Simulation summary

Compound, Case, Theory, Remark, Result
"InGaZnO4 (amorphous, quench rate = 3 K/ps)", "O atom (bonded to 1 In, 1 Ga and 1 Zn; 2.58 Å from the defect) at interstitial H (charge -1; as a hydroxyl; nearest metals Ga at 2.3 Å, Zn at 2.4 Å, Zn at 2.5 Å, Zn at 2.6 Å and In at 2.6 Å)", HSE06 on r2SCAN geometries, "such values missed their lab check; a learned potential made the glass; it may ionize in a larger cell; metals trap two of the electrons, and in HSE06 such forms are almost never as stable as charge +1", NQCC C_Q for ¹⁷O 5.42 MHz
amorphous In-Zn oxide (In:Zn = 1:2), "O atom (bonded to 1 In and 3 Zn; 3.45 Å from the defect) at interstitial H (charge +1; as a hydroxyl; nearest metals Zn at 2.3 Å, Zn at 2.4 Å, Zn at 2.6 Å, Zn at 2.6 Å and Zn at 2.6 Å)", r2SCAN, such values missed their lab check; a learned potential made the glass, NQCC C_Q for ¹⁷O 1.67 MHz; quadrupolar asymmetry 0.35
amorphous indium gallium zinc oxide with an atomic ratio of In:Ga:Zn = 2:1:3, "O atom (neighbours Ga at 1.85 Å (which has 4 O), Zn at 2.06 Å (3 O), In at 2.12 Å (5 O), Zn at 2.16 Å (4 O); 2.47 Å from the defect) at an O vacancy (charge 0; the missing O was bonded to 1 Ga and 2 Zn; nearest metals Ga at 1.4 Å, Zn at 1.5 Å, Zn at 2.1 Å, Zn at 3.1 Å and In at 3.5 Å)", HSE06 on r2SCAN geometries, such values missed their lab check; a learned potential made the glass, NQCC C_Q for ¹⁷O 3.78 MHz; quadrupolar asymmetry 0.45
amorphous indium-zinc oxide (1:5 In:Zn), "O atom (bonded to 1 In and 3 Zn; 3.00 Å from the defect) at interstitial H (charge +1; as a hydroxyl; nearest metals Zn at 2.2 Å, Zn at 2.3 Å, Zn at 2.4 Å, Zn at 2.5 Å and Zn at 2.6 Å)", LAK on r2SCAN geometries, such values missed their lab check; a learned potential made the glass, NQCC C_Q for ¹⁷O -3.39 MHz
amorphous indium-gallium oxide (3:1 In:Ga), "O atom (neighbours Ga at 1.96 Å (which has 4 O), In at 2.07 Å (5 O), In at 2.08 Å (5 O); 3.62 Å from the defect) at interstitial H (charge -1; as H on metal; nearest metals Ga at 1.7 Å, In at 2.3 Å, Ga at 2.9 Å, Ga at 3.2 Å and In at 3.3 Å)", HSE06 on r2SCAN geometries, "such values missed their lab check; a learned potential made the glass; usually not the lowest form at this charge; the sign means little, as η is near 1", NQCC C_Q for ¹⁷O 3.43 MHz; quadrupolar asymmetry 0.95
amorphous indium gallium zinc oxide with an atomic ratio of In:Ga:Zn = 1:3:2, "O atom (bonded to 2 Ga and 2 Zn; 2.51 Å from the defect) at an O vacancy (charge 0; the missing O was bonded to 1 In, 2 Ga and 1 Zn; nearest metals In at 1.6 Å, Ga at 2.0 Å, Zn at 2.1 Å, Ga at 2.2 Å and Zn at 3.6 Å)", LAK on r2SCAN geometries, such values missed their lab check; a learned potential made the glass, NQCC C_Q for ¹⁷O 1.62 MHz
amorphous indium gallium zinc oxide with an atomic ratio of In:Ga:Zn = 2:3:1, "O atom (bonded to 2 In and 2 Ga; 2.70 Å from the defect) at an O vacancy with one H 2.6 Å away (charge -1; as H on metal; the missing O was bonded to 3 In; the metals nearest to the vacant site are In at 1.5 Å, In at 2.0 Å, In at 2.3 Å, Ga at 3.1 Å and Zn at 3.2 Å)", r2SCAN, "such values missed their lab check; a learned potential made the glass; metals trap two of the electrons, and in HSE06 such forms are almost never as stable as charge +1", NQCC C_Q for ¹⁷O 4.32 MHz; quadrupolar asymmetry 0.51
amorphous In-Ga-Zn oxide (In:Ga:Zn = 1:4:1), "O atom (bonded to 1 In and 2 Ga; 2.82 Å from the defect) at an O vacancy (charge +2; the missing O was bonded to 2 Ga and 1 Zn; nearest metals Ga at 2.0 Å, Ga at 2.3 Å, Ga at 2.6 Å, Zn at 2.7 Å and In at 3.4 Å)", LAK on r2SCAN geometries, such values missed their lab check; a learned potential made the glass; includes a lasting rearrangement of the glass, NQCC C_Q for ¹⁷O 5.67 MHz
amorphous gallium-zinc oxide (1:1 Ga:Zn), "O atom (bonded to 3 Ga; 3.63 Å from the defect) at interstitial H (charge +1; as a hydroxyl; nearest metals Ga at 2.4 Å, Zn at 2.6 Å, Zn at 2.6 Å, Ga at 2.6 Å and Zn at 2.7 Å)", HSE06 on r2SCAN geometries, such values missed their lab check; a learned potential made the glass, NQCC C_Q for ¹⁷O 6.58 MHz
amorphous In-Ga-Zn oxide (In:Ga:Zn = 3:2:1), "O atom (bonded to 3 In and 1 Ga at 1.91 to 2.20 Å), defect-free, quenched sample 5", LAK on r2SCAN geometries, such values missed their lab check; a learned potential made the glass, NQCC C_Q for ¹⁷O -2.41 MHz
amorphous indium-gallium oxide (1:5 In:Ga), "O atom (bonded to 3 Ga; 2.99 Å from the defect) (the higher in coupling of 2 such) at an O vacancy holding one H (charge +1; as H on metal; the missing O was bonded to 1 In and 2 Ga; nearest metals Ga at 2.0 Å, In at 2.1 Å, Ga at 3.0 Å, Ga at 3.1 Å and Ga at 3.6 Å)", HSE06 on r2SCAN geometries, such values missed their lab check; a learned potential made the glass, NQCC C_Q for ¹⁷O 6.30 MHz
amorphous indium-zinc oxide (2:1 In:Zn), "O atom (bonded to 1 In and 3 Zn; 2.78 Å from the defect) at interstitial H (charge -1; as H on metal; nearest metals Zn at 1.7 Å, In at 1.9 Å, Zn at 2.8 Å, Zn at 3.0 Å and Zn at 3.4 Å)", r2SCAN, "such values missed their lab check; a learned potential made the glass; usually not the lowest form at this charge; includes a lasting rearrangement of the glass; the sign means little, as η is near 1", NQCC C_Q for ¹⁷O 1.82 MHz; quadrupolar asymmetry 0.95
amorphous indium-gallium oxide (1:1 In:Ga), "O atom (bonded to 3 Ga at 1.85 to 2.05 Å), defect-free, quenched sample 7", r2SCAN with semicore states, such values missed their lab check; a learned potential made the glass, NQCC C_Q for ¹⁷O 5.19 MHz
amorphous gallium-zinc oxide (5:1 Ga:Zn), "O atom (bonded to 3 Ga; 3.68 Å from the defect) at an O vacancy holding two H (charge +2; as one H on metal and a hydroxyl; the missing O was bonded to 3 Ga; nearest metals Ga at 1.8 Å, Ga at 1.8 Å, Ga at 2.5 Å, Ga at 3.3 Å and Ga at 3.4 Å)", r2SCAN, such values missed their lab check; a learned potential made the glass, NQCC C_Q for ¹⁷O 5.28 MHz; quadrupolar asymmetry 0.56
amorphous gallium-zinc oxide (2:1 Ga:Zn), "O atom (bonded to 2 Ga and 1 Zn; 3.64 Å from the defect) at an O vacancy (charge +2; the missing O was bonded to 2 Ga and 1 Zn; nearest metals Ga at 2.3 Å, Zn at 2.3 Å, Ga at 2.4 Å, Ga at 3.1 Å and Ga at 3.4 Å)", LAK on r2SCAN geometries, such values missed their lab check; a learned potential made the glass, NQCC C_Q for ¹⁷O 5.09 MHz
amorphous indium-zinc oxide (5:1 In:Zn), "O atom (bonded to 3 In; 2.88 Å from the defect) at interstitial H (charge -1; as a hydroxyl; nearest metals In at 2.7 Å, In at 2.7 Å, In at 2.9 Å, In at 3.3 Å and In at 3.3 Å)", LAK on r2SCAN geometries, "such values missed their lab check; a learned potential made the glass; metals trap two of the electrons, and in HSE06 such forms are almost never as stable as charge +1; includes a lasting rearrangement of the glass", NQCC C_Q for ¹⁷O 3.14 MHz